Compound, Case, Functional, Remark, Result
F2 on clean Ir(111), "coverage 0.98 per nm², reacted: split into 2 × F (on Ir), 1 F-F bond opened", r²SCAN+rVV10, -, QTAIM net charge on the adsorbate's original atoms -1.14 e; work function change upon adsorption 0.63 eV
the gas-phase reaction InCl2(acac) → InCl(acac) + Cl, acac: acetylacetonato, ωB97M-V//PBE0-D3(BJ), not checked against measurements, BDE_298 392.1 kJ/mol; ΔGr at 298 K and 1 bar 350 kJ/mol; ΔGr at 500 K and 1 bar 319 kJ/mol; ΔGr at 700 K and 1 bar 289 kJ/mol